Relaxed structures from a DFT study of these cases, among others:
- the reaction 1/2 H2(g) → H(surface) on initially bare TiN(100), after adsorbing 1.4 H per nm²
- the reaction H(g) → H(surface) on initially bare TiN(100), after adsorbing 1.4 H per nm²
- the removal of one surface atom as TiH(g) on initially bare TiN(100), after adsorbing 1.4 H per nm²
- the removal of one surface atom as Ti(g) on bare TiN(100)
- the reaction 1/2 H2(g) → H(surface) on initially bare TiN(100), after adsorbing 2.8 H per nm²
- the reaction H(g) → H(surface) on initially bare TiN(100), after adsorbing 2.8 H per nm²
- the removal of one surface atom as TiH(g) on initially bare TiN(100), after adsorbing 2.8 H per nm²
- the reaction 1/2 H2(g) → H(surface) on initially bare TiN(100), after adsorbing 5.6 H per nm²

They can include metastable forms and reference structures, such as a clean host or a free molecule. Learned potentials proposed many of the starting structures, and made any amorphous part.

The surface at one coverage (1 H, 32 N and 32 Ti atoms), relaxed in r2SCAN+rVV10 with the first 32 atoms held:
65
Lattice="8.4487 0 0 0 8.4487 0 0 0 26" pbc="T T F"
N 0 0 2
Ti 2.112 0 2
N 4.224 0 2
Ti 6.337 0 2
Ti 0 2.112 2
N 2.112 2.112 2
Ti 4.224 2.112 2
N 6.337 2.112 2
N 0 4.224 2
Ti 2.112 4.224 2
N 4.224 4.224 2
Ti 6.337 4.224 2
Ti 0 6.337 2
N 2.112 6.337 2
Ti 4.224 6.337 2
N 6.337 6.337 2
Ti 0 0 4.112
N 2.112 0 4.112
Ti 4.224 0 4.112
N 6.337 0 4.112
N 0 2.112 4.112
Ti 2.112 2.112 4.112
N 4.224 2.112 4.112
Ti 6.337 2.112 4.112
Ti 0 4.224 4.112
N 2.112 4.224 4.112
Ti 4.224 4.224 4.112
N 6.337 4.224 4.112
N 0 6.337 4.112
Ti 2.112 6.337 4.112
N 4.224 6.337 4.112
Ti 6.337 6.337 4.112
N 0 0 6.243
Ti 2.111 0 6.218
N 4.224 0 6.239
Ti 6.338 0 6.218
N 2.112 2.113 6.243
Ti 4.224 2.114 6.218
N 6.337 2.113 6.243
Ti 0 2.151 6.218
N 0 4.225 6.235
Ti 2.074 4.225 6.218
N 4.225 4.225 6.243
Ti 6.376 4.225 6.218
Ti 0 6.298 6.218
N 2.112 6.336 6.243
Ti 4.224 6.335 6.218
N 6.337 6.336 6.243
Ti 0 0 8.223
Ti 4.224 0 8.232
Ti 2.113 2.112 8.235
Ti 6.336 2.112 8.235
Ti 4.225 4.224 8.223
Ti 2.113 6.337 8.235
Ti 6.336 6.337 8.235
N 2.109 0 8.381
N 6.339 0 8.381
N 0 2.101 8.354
N 4.224 2.115 8.381
N 2.124 4.225 8.353
N 6.325 4.225 8.354
N 0 6.348 8.353
N 4.224 6.334 8.381
Ti 0 4.225 8.458
H 0.004 4.223 10.215

A gas (1 H and 1 Ti atoms, net moment 3 μB), relaxed in r2SCAN+rVV10:
2
pbc="F F F"
Ti 0.056 0.034 -0.874
H -0.056 -0.034 0.874

The surface at one coverage (2 H, 32 N and 32 Ti atoms), relaxed in r2SCAN+rVV10 with the first 32 atoms held:
66
Lattice="8.4487 0 0 0 8.4487 0 0 0 26" pbc="T T F"
N 0 0 2
Ti 2.112 0 2
N 4.224 0 2
Ti 6.337 0 2
Ti 0 2.112 2
N 2.112 2.112 2
Ti 4.224 2.112 2
N 6.337 2.112 2
N 0 4.224 2
Ti 2.112 4.224 2
N 4.224 4.224 2
Ti 6.337 4.224 2
Ti 0 6.337 2
N 2.112 6.337 2
Ti 4.224 6.337 2
N 6.337 6.337 2
Ti 0 0 4.112
N 2.112 0 4.112
Ti 4.224 0 4.112
N 6.337 0 4.112
N 0 2.112 4.112
Ti 2.112 2.112 4.112
N 4.224 2.112 4.112
Ti 6.337 2.112 4.112
Ti 0 4.224 4.112
N 2.112 4.224 4.112
Ti 4.224 4.224 4.112
N 6.337 4.224 4.112
N 0 6.337 4.112
Ti 2.112 6.337 4.112
N 4.224 6.337 4.112
Ti 6.337 6.337 4.112
N 0 0 6.248
Ti 2.149 0 6.22
N 4.225 0 6.233
Ti 6.3 0 6.22
Ti 0 2.149 6.22
N 2.112 2.112 6.248
Ti 4.224 2.076 6.22
N 6.337 2.112 6.248
N 0 4.224 6.233
Ti 2.076 4.224 6.22
N 4.224 4.224 6.248
Ti 6.373 4.224 6.22
Ti 0 6.3 6.22
N 2.112 6.337 6.248
N 6.337 6.337 6.248
Ti 4.224 6.373 6.22
Ti 0 0 8.218
Ti 2.112 2.112 8.244
Ti 6.337 2.112 8.244
Ti 4.224 4.224 8.218
Ti 2.112 6.337 8.244
Ti 6.337 6.336 8.244
N 2.099 0 8.353
N 6.35 0 8.353
N 0 2.099 8.353
N 4.225 2.126 8.353
N 2.126 4.224 8.353
N 6.323 4.224 8.353
N 4.225 6.323 8.353
N 0 6.35 8.353
Ti 4.225 0 8.459
Ti 0 4.225 8.459
H 0.003 4.223 10.204
H 4.227 8.447 10.204

The surface at one coverage (4 H, 32 N and 32 Ti atoms), relaxed in r2SCAN+rVV10 with the first 32 atoms held:
68
Lattice="8.4487 0 0 0 8.4487 0 0 0 26" pbc="T T F"
N 0 0 2
Ti 2.112 0 2
N 4.224 0 2
Ti 6.337 0 2
Ti 0 2.112 2
N 2.112 2.112 2
Ti 4.224 2.112 2
N 6.337 2.112 2
N 0 4.224 2
Ti 2.112 4.224 2
N 4.224 4.224 2
Ti 6.337 4.224 2
Ti 0 6.337 2
N 2.112 6.337 2
Ti 4.224 6.337 2
N 6.337 6.337 2
Ti 0 0 4.112
N 2.112 0 4.112
Ti 4.224 0 4.112
N 6.337 0 4.112
N 0 2.112 4.112
Ti 2.112 2.112 4.112
N 4.224 2.112 4.112
Ti 6.337 2.112 4.112
Ti 0 4.224 4.112
N 2.112 4.224 4.112
Ti 4.224 4.224 4.112
N 6.337 4.224 4.112
N 0 6.337 4.112
Ti 2.112 6.337 4.112
N 4.224 6.337 4.112
Ti 6.337 6.337 4.112
Ti 2.148 0.048 6.223
Ti 6.317 0.022 6.209
Ti 4.218 2.107 6.176
Ti 8.442 2.106 6.205
Ti 2.107 4.186 6.215
N 4.217 4.234 6.236
Ti 6.322 4.18 6.226
N 8.439 4.22 6.239
Ti 0.005 6.331 6.189
N 2.113 6.344 6.236
N 6.342 6.327 6.227
Ti 4.228 6.354 6.215
N 0.008 8.442 6.231
N 4.229 0.007 6.276
N 2.107 2.116 6.252
N 6.33 2.104 6.274
H 4.042 2.326 8.077
Ti 8.429 4.248 8.233
Ti 4.2 4.369 8.218
Ti 6.375 6.307 8.207
Ti 2.092 6.351 8.219
Ti 0.022 8.401 8.21
Ti 6.399 2.07 8.348
N 2.105 4.251 8.336
N 6.416 8.368 8.272
N 2.141 0.024 8.372
Ti 1.957 2.137 8.38
N 8.41 2.105 8.402
N 6.287 4.188 8.4
N 0.009 6.324 8.378
N 4.231 6.373 8.402
Ti 4.271 8.362 8.35
N 5.043 1.289 9.861
H 2.474 2.252 10.081
H 4.316 1.834 10.324
H 5.566 0.779 10.571

The surface at one coverage (6 H, 32 N and 32 Ti atoms), relaxed in r2SCAN+rVV10 with the first 32 atoms held:
70
Lattice="8.4487 0 0 0 8.4487 0 0 0 26" pbc="T T F"
N 0 0 2
Ti 2.112 0 2
N 4.224 0 2
Ti 6.337 0 2
Ti 0 2.112 2
N 2.112 2.112 2
Ti 4.224 2.112 2
N 6.337 2.112 2
N 0 4.224 2
Ti 2.112 4.224 2
N 4.224 4.224 2
Ti 6.337 4.224 2
Ti 0 6.337 2
N 2.112 6.337 2
Ti 4.224 6.337 2
N 6.337 6.337 2
Ti 0 0 4.112
N 2.112 0 4.112
Ti 4.224 0 4.112
N 6.337 0 4.112
N 0 2.112 4.112
Ti 2.112 2.112 4.112
N 4.224 2.112 4.112
Ti 6.337 2.112 4.112
Ti 0 4.224 4.112
N 2.112 4.224 4.112
Ti 4.224 4.224 4.112
N 6.337 4.224 4.112
N 0 6.337 4.112
Ti 2.112 6.337 4.112
N 4.224 6.337 4.112
Ti 6.337 6.337 4.112
N 0 -0.001 6.242
Ti 2.145 0.045 6.229
Ti 6.304 0.045 6.229
Ti 0 2.11 6.199
Ti 4.224 2.1 6.153
N 0 4.226 6.238
Ti 2.122 4.176 6.217
N 4.224 4.222 6.244
Ti 6.327 4.176 6.217
Ti 0 6.34 6.192
N 2.109 6.337 6.234
Ti 4.224 6.348 6.223
N 6.34 6.337 6.234
N 4.224 0.003 6.256
N 2.118 2.111 6.255
N 6.33 2.11 6.255
H 4.225 2.152 8.216
Ti 0 4.262 8.232
Ti 4.224 4.357 8.235
Ti 2.078 6.329 8.215
Ti 6.371 6.329 8.215
Ti 0 8.414 8.23
N 2.115 0 8.349
N 6.334 0 8.349
Ti 4.225 8.277 8.347
N 0 2.117 8.403
Ti 1.964 2.126 8.383
Ti 6.485 2.126 8.384
N 2.127 4.226 8.352
N 6.322 4.226 8.352
N 0 6.336 8.39
N 4.224 6.324 8.409
H 2.377 2.154 10.125
H 6.076 2.154 10.126
N 4.221 0.232 10.518
H 3.406 0.837 10.679
H 5.048 0.813 10.695
H 4.202 7.901 11.165

The surface at one coverage (8 H, 32 N and 32 Ti atoms), relaxed in r2SCAN+rVV10 with the first 32 atoms held:
72
Lattice="8.4487 0 0 0 8.4487 0 0 0 26" pbc="T T F"
N 0 0 2
Ti 2.112 0 2
N 4.224 0 2
Ti 6.337 0 2
Ti 0 2.112 2
N 2.112 2.112 2
Ti 4.224 2.112 2
N 6.337 2.112 2
N 0 4.224 2
Ti 2.112 4.224 2
N 4.224 4.224 2
Ti 6.337 4.224 2
Ti 0 6.337 2
N 2.112 6.337 2
Ti 4.224 6.337 2
N 6.337 6.337 2
Ti 0 0 4.112
N 2.112 0 4.112
Ti 4.224 0 4.112
N 6.337 0 4.112
N 0 2.112 4.112
Ti 2.112 2.112 4.112
N 4.224 2.112 4.112
Ti 6.337 2.112 4.112
Ti 0 4.224 4.112
N 2.112 4.224 4.112
Ti 4.224 4.224 4.112
N 6.337 4.224 4.112
N 0 6.337 4.112
Ti 2.112 6.337 4.112
N 4.224 6.337 4.112
Ti 6.337 6.337 4.112
N 0.003 0.006 6.248
N 2.11 2.108 6.238
Ti 4.251 2.073 6.209
N 6.327 2.117 6.238
Ti 8.407 2.088 6.224
N 0.007 4.219 6.225
Ti 2.102 4.232 6.195
N 4.226 4.226 6.231
Ti 6.358 4.237 6.216
N 2.117 6.33 6.229
N 6.329 6.334 6.246
Ti 4.245 6.389 6.215
Ti 8.422 6.364 6.171
Ti 2.098 8.427 6.209
Ti 6.347 8.437 6.202
N 4.222 0.009 6.251
H 6.164 0.2 8.144
Ti 2.124 2.134 8.226
Ti 0.045 4.088 8.206
Ti 4.194 4.215 8.21
H 0.192 6.148 8.161
Ti 2.245 6.293 8.209
Ti 0.065 0.068 8.31
Ti 6.299 2.277 8.302
Ti 6.263 6.259 8.306
Ti 4.067 0.037 8.359
N 4.204 2.136 8.351
N 8.429 2.06 8.388
N 2.109 4.225 8.398
N 6.373 4.287 8.399
N 4.271 6.344 8.36
N 2.056 8.411 8.403
N 7.372 7.404 9.774
H 4.531 0.011 10.135
H 6.655 7.886 10.314
H 7.92 6.843 10.419
N 6.211 2.05 10.541
H 5.489 1.318 10.651
H 7.07 1.738 10.98
H 5.902 2.891 11.016

The surface at one coverage (12 H, 32 N and 32 Ti atoms), relaxed in r2SCAN+rVV10 with the first 32 atoms held:
76
Lattice="8.4487 0 0 0 8.4487 0 0 0 26" pbc="T T F"
N 0 0 2
Ti 2.112 0 2
N 4.224 0 2
Ti 6.337 0 2
Ti 0 2.112 2
N 2.112 2.112 2
Ti 4.224 2.112 2
N 6.337 2.112 2
N 0 4.224 2
Ti 2.112 4.224 2
N 4.224 4.224 2
Ti 6.337 4.224 2
Ti 0 6.337 2
N 2.112 6.337 2
Ti 4.224 6.337 2
N 6.337 6.337 2
Ti 0 0 4.112
N 2.112 0 4.112
Ti 4.224 0 4.112
N 6.337 0 4.112
N 0 2.112 4.112
Ti 2.112 2.112 4.112
N 4.224 2.112 4.112
Ti 6.337 2.112 4.112
Ti 0 4.224 4.112
N 2.112 4.224 4.112
Ti 4.224 4.224 4.112
N 6.337 4.224 4.112
N 0 6.337 4.112
Ti 2.112 6.337 4.112
N 4.224 6.337 4.112
Ti 6.337 6.337 4.112
N 4.221 0.007 6.237
Ti 6.347 0.004 6.196
N 2.11 2.11 6.224
Ti 4.226 2.085 6.205
N 6.332 2.114 6.246
Ti 8.438 2.105 6.219
N 0.007 4.221 6.237
Ti 2.085 4.226 6.205
N 4.229 4.229 6.242
Ti 6.378 4.222 6.206
Ti 0.004 6.347 6.195
N 2.114 6.332 6.246
N 6.335 6.335 6.245
Ti 4.222 6.378 6.206
Ti 2.105 8.438 6.219
N 0.001 0.001 6.265
H 6.184 0.129 8.142
H 0.129 6.183 8.142
Ti 4.21 4.21 8.224
Ti 4.082 0.038 8.318
Ti 0.07 0.07 8.312
N 4.225 2.128 8.333
N 8.437 2.072 8.329
Ti 0.038 4.082 8.318
N 2.128 4.225 8.333
Ti 6.273 6.273 8.26
N 2.072 8.438 8.329
Ti 2.141 2.141 8.381
Ti 6.299 2.26 8.355
N 6.352 4.269 8.378
Ti 2.26 6.299 8.355
N 4.269 6.352 8.378
H 7.362 7.362 9.385
H 6.399 1.781 10.086
H 1.779 6.4 10.085
H 2.106 2.106 10.193
N 4.201 0.135 10.514
N 0.134 4.198 10.514
H 5.088 0.56 10.786
H 3.452 0.788 10.756
H 0.792 3.451 10.755
H 0.554 5.087 10.79
H 7.711 4.034 11.005
H 4.044 7.712 11.006

The surface at one coverage (16 H, 32 N and 32 Ti atoms), relaxed in r2SCAN+rVV10 with the first 32 atoms held:
80
Lattice="8.4487 0 0 0 8.4487 0 0 0 26" pbc="T T F"
N 0 0 2
Ti 2.112 0 2
N 4.224 0 2
Ti 6.337 0 2
Ti 0 2.112 2
N 2.112 2.112 2
Ti 4.224 2.112 2
N 6.337 2.112 2
N 0 4.224 2
Ti 2.112 4.224 2
N 4.224 4.224 2
Ti 6.337 4.224 2
Ti 0 6.337 2
N 2.112 6.337 2
Ti 4.224 6.337 2
N 6.337 6.337 2
Ti 0 0 4.112
N 2.112 0 4.112
Ti 4.224 0 4.112
N 6.337 0 4.112
N 0 2.112 4.112
Ti 2.112 2.112 4.112
N 4.224 2.112 4.112
Ti 6.337 2.112 4.112
Ti 0 4.224 4.112
N 2.112 4.224 4.112
Ti 4.224 4.224 4.112
N 6.337 4.224 4.112
N 0 6.337 4.112
Ti 2.112 6.337 4.112
N 4.224 6.337 4.112
Ti 6.337 6.337 4.112
N 0.002 0.002 6.239
Ti 0.01 2.107 6.212
Ti 4.226 2.099 6.165
N 6.343 2.111 6.232
N 4.226 4.222 6.24
Ti 6.334 4.234 6.213
N 8.444 4.228 6.233
Ti 2.11 4.252 6.182
Ti 0.018 6.35 6.174
N 2.106 6.341 6.248
Ti 4.193 6.34 6.225
N 6.327 6.337 6.238
Ti 2.109 8.418 6.234
N 4.225 8.443 6.234
Ti 6.342 8.441 6.232
N 2.12 2.106 6.25
H 4.34 2.002 8.141
H 2.132 4.206 8.064
Ti 4.278 4.245 8.25
Ti 8.368 4.181 8.237
H 8.326 6.468 8.165
N 2.12 0.018 8.333
N 6.338 0.002 8.323
Ti 0.001 0.147 8.33
Ti 2.113 2.071 8.274
Ti 6.46 2.103 8.3
Ti 6.209 6.343 8.304
Ti 4.239 8.324 8.317
N 0.061 2.172 8.395
N 6.331 4.221 8.376
N 4.173 6.283 8.389
Ti 2.117 6.385 8.417
H 0.937 5.159 9.409
H 3.204 3.187 9.46
H 4.267 0.123 10.173
H 8.424 8.327 10.178
N 6.243 1.935 10.521
N 6.435 6.537 10.523
H 5.429 1.318 10.646
N 2.244 6.781 10.62
H 7.253 7.156 10.624
H 7.074 1.426 10.825
H 5.615 7.071 10.812
H 1.391 7.315 10.806
H 3.04 7.414 10.751
H 6.127 2.767 11.085
H 6.546 5.72 11.111
H 2.3 5.99 11.249
